the gas-phase dissociation ZnH(OiPr) → ZnH + OiPr was studied in ωB97M-V//ωB97X-D3(BJ) (remark: not checked against measurements), where its BDE(0 K) equals 3.77 eV.

Within ωB97M-V//ωB97X-D3(BJ), the unimolecular gas-phase decomposition of Sn(OAc)$_{2}$ to Sn(OAc) + OAc (remark: not checked against measurements) is found to have a BDE(0 K) of 4.26 eV.

Within B2GP-PLYP-D3(BJ)//ωB97X-D3(BJ), the gas-phase dissociation PH2F → PHF + H (remark: not checked against measurements) is found to have a BDE(0 K) of 3.22 eV.

the gas-phase dissociation SiCl(OSiH3) → SiCl + SiH3O was studied in CCSD(T)//ωB97X-D3(BJ) (remark: not checked against measurements), where its BDE(0 K) equals 5.54 eV.

Within ωB97M-V//ωB97X-D3(BJ), the gas-phase dissociation BMe3(PH3) → BMe2(PH3) + CH3 (remark: not checked against measurements) is found to have a BDE(0 K) of 3.60 eV.

Within ωB97M-V//ωB97X-D3(BJ), H atom loss from gaseous AlH(CF$_{3}$) to form Al(CF$_{3}$) (remark: not checked against measurements) is found to have a BDE(0 K) of 1.71 eV.

Within r2SCAN-D4//ωB97X-D3(BJ), F atom loss from gaseous RhF$_{2}$ to form RhF (remark: not checked against measurements; an electronic state is unsure) is found to have a BDE(0 K) of 4.61 eV.

Within PBE0-D3(BJ)//ωB97X-D3(BJ), the gas-phase dissociation MoO(NMe2) → Mo(NMe2) + O (remark: not checked against measurements) is found to have a BDE(0 K) of 6.45 eV.

Within r2SCAN-D4//ωB97X-D3(BJ), the gas-phase dissociation WCl5(SMe) → WCl4(SMe) + Cl (remark: not checked against measurements) is found to have a BDE(0 K) of 2.12 eV.

Within r2SCAN-D4//ωB97X-D3(BJ), F atom loss from gaseous GeFBr to form GeBr (remark: not checked against measurements) is found to have a BDE(0 K) of 5.38 eV.

bond breaking in a free AsF molecule to give neutral As and F atoms was studied in B2GP-PLYP-D3(BJ)//ωB97X-D3(BJ) (remark: not checked against measurements), where its BDE(0 K) equals 4.17 eV.

Within CCSD(T)//ωB97X-D3(BJ), the gas-phase dissociation AuMe2 → AuMe + CH3 (remark: not checked against measurements) is found to have a BDE(0 K) of 0.98 eV.

Within CCSD(T)//ωB97X-D3(BJ), the gas-phase dissociation ScH2(OH) → ScH2 + OH (remark: not checked against measurements) is found to have a BDE(0 K) of 5.85 eV.

Within B2GP-PLYP-D3(BJ)//ωB97X-D3(BJ), Cl atom loss from gaseous MoF$_{3}$Cl$_{3}$ to form MoF$_{3}$Cl$_{2}$ (remark: not checked against measurements) is found to have a BDE(0 K) of 1.83 eV.

Within B2GP-PLYP-D3(BJ)//ωB97X-D3(BJ), the gas-phase dissociation NbO2Br → NbOBr + O (remark: not checked against measurements) is found to have a BDE(0 K) of 6.91 eV.

Within ωB97M-V//ωB97X-D3(BJ), Cl atom loss from gaseous AlF$_{2}$Cl to form AlF$_{2}$ (remark: not checked against measurements) is found to have a BDE(0 K) of 5.05 eV.

Within ωB97M-V//ωB97X-D3(BJ), the unimolecular gas-phase decomposition of RuF(CO)$_{3}$ to RuF(CO)$_{2}$ + CO (remark: not checked against measurements) is found to have a BDE(0 K) of 1.05 eV.

the gas-phase dissociation GaH2(OiPr) → GaH2 + OiPr was studied in CCSD(T)//ωB97X-D3(BJ) (remark: not checked against measurements), where its BDE(0 K) equals 4.23 eV.

Within B2GP-PLYP-D3(BJ)//ωB97X-D3(BJ), the gas-phase dissociation Si(OMe)2(OtBu) → Si(OMe)2 + OtBu (remark: not checked against measurements) is found to have a BDE(0 K) of 2.96 eV.

the gas-phase dissociation SiH3(nPr) → SiH3 + nPr was studied in PBE0-D3(BJ)//ωB97X-D3(BJ) (remark: not checked against measurements), where its BDE(0 K) equals 3.44 eV.

Within B2GP-PLYP-D3(BJ)//ωB97X-D3(BJ), the gas-phase dissociation NiO → Ni + O (remark: not checked against measurements; the double hybrid and the other functionals disagree; spin-contaminated) is found to have a BDE(0 K) of 2.67 eV.

Within CCSD(T)//ωB97X-D3(BJ), the gas-phase dissociation LaEtCl2 → LaCl2 + C2H5 (remark: not checked against measurements) is found to have a BDE(0 K) of 2.74 eV.

Cl atom loss from gaseous BCl$_{3}$ to form BCl$_{2}$ was studied in ωB97M-V//ωB97X-D3(BJ) (remark: not checked against measurements), where its BDE(0 K) equals 5.17 eV.

Br atom loss from gaseous IrOBr$_{3}$ to form IrOBr$_{2}$ was studied in r2SCAN-D4//ωB97X-D3(BJ) (remark: not checked against measurements), where its BDE(0 K) equals 1.95 eV.

Within B2GP-PLYP-D3(BJ)//ωB97X-D3(BJ), the gas-phase dedimerization of (GaBr$_{3}$)2 to 2 GaBr$_{3}$ (remark: not checked against measurements) is found to have a BDE(0 K) of 1.05 eV.

the gas-phase dissociation Si(OH)(OEt) → Si(OH) + OEt was studied in B2GP-PLYP-D3(BJ)//ωB97X-D3(BJ) (remark: not checked against measurements; a structure keeps a stray imaginary mode), where its BDE(0 K) equals 4.80 eV.

Within r2SCAN-D4//ωB97X-D3(BJ), the gas-phase dissociation Si(NH2)(OMe)2 → Si(OMe)2 + NH2 (remark: not checked against measurements) is found to have a BDE(0 K) of 2.57 eV.

F atom loss from gaseous C$_{2}$F$_{5}$ to form CF$_{3}$CF (parent molecule: pentafluoroethyl radical) was studied in CCSD(T)//ωB97X-D3(BJ) (remark: not checked against measurements), where its BDE(0 K) equals 4.69 eV.

Within CCSD(T)//ωB97X-D3(BJ), the gas-phase dissociation allyl → CH2CHCH + H (parent molecule: allyl radical) (remark: not checked against measurements) is found to have a BDE(0 K) of 4.66 eV.

the gas-phase dissociation Nb(O)Me2 → Nb(O)Me + CH3 was studied in ωB97M-V//ωB97X-D3(BJ) (remark: not checked against measurements), where its BDE(0 K) equals 3.01 eV.

the gas-phase dissociation AlH3(OH2) → AlH3 + H2O was studied in PBE0-D3(BJ)//ωB97X-D3(BJ) (remark: not checked against measurements), where its BDE(0 K) equals 0.76 eV.

the gas-phase dissociation Fe(dmbd)(CO)2 → Fe(CO)2 + dmbd (dmbd: 2,3-dimethylbutadiene) was studied in ωB97M-V//ωB97X-D3(BJ) (remark: not checked against measurements; a ground state's spin is unsure), where its BDE(0 K) equals 1.96 eV.